formula	symmetry	case	functional	remark	E_f [eV]
trigonal ordered In0.5Ga0.5N	P3m1, no. 156	neutral vacancy on the N sublattice (site 2 of 6), pure-element reservoirs, 36-atom supercell	DFT (PBEsol)	-	1.60
hexagonal WMoS2Te2	P-6m2, no. 187	neutral vacancy on the Mo sublattice, pure-element reservoirs, 24-atom supercell	r2SCAN+rVV10	doubtful: it includes the strain energy of another functional's geometry	2.81
trigonal Zr3CN2	P-3m1, no. 164	neutral vacancy on the Zr sublattice (site 3 of 3), pure-element reservoirs, 36-atom supercell	DFT (PBEsol)	-	3.97
orthorhombic BaO2 (barium oxide)	Pnma, no. 62	neutral vacancy on the O sublattice (site 1 of 2), O-rich case, periodic cell with 24 atoms	DFT (PBEsol)	doubtful: it includes the strain energy of another functional's geometry	0.65
tetragonal intermetallic IrCoNiAl3	P4mm, no. 99	neutral Ir-on-Co antisite defect, pure-element reservoirs, 24-atom supercell	DFT (r2SCAN)	doubtful: it includes the strain energy of another functional's geometry	-0.90
Y2Mn2O7	Fd-3m	neutral Mn vacancy, 44-atom cell, from the pure elements	vdW-DF-cx	doubtful: it includes the strain energy of another functional's geometry	9.79
rhombohedral ordered Al1.5Ga0.5O3	R-3, no. 148	neutral vacancy on the O sublattice, pure-element reservoirs, 40-atom supercell	r2SCAN+rVV10	doubtful: it includes the strain energy of another functional's geometry	6.45
orthorhombic ordered W0.25Mo0.75S2	Pmm2, no. 25	neutral vacancy on the S sublattice (site 4 of 4), pure-element reservoirs, 24-atom supercell	r2SCAN+D3(BJ)	-	3.40
orthorhombic W3GeSi5	Fmm2, no. 42	neutral vacancy on the Si sublattice (next to 1 Ge, 4 Si and 5 W), pure-element reservoirs, 27-atom supercell	PET-MAD-S 1.6 (machine-learned potential)	-	1.66
ScInN2	P3m1	neutral Sc-on-In antisite (site 1 of 3), 36-atom cell, from the pure elements	MACE-MPA-0 (machine-learned potential)	-	-4.44
monoclinic ordered Ga0.875Al0.125As	Cm, no. 8	neutral vacancy on the As sublattice (site 2 of 6), pure-element reservoirs, 32-atom supercell	DFT (LDA)	doubtful: it includes the strain energy of another functional's geometry	3.33
trigonal ordered W0.5Mo0.5Al5	P312, no. 149	neutral vacancy on the Al sublattice (site 4 of 5), pure-element reservoirs, 36-atom supercell	DFT (r2SCAN)	-	2.07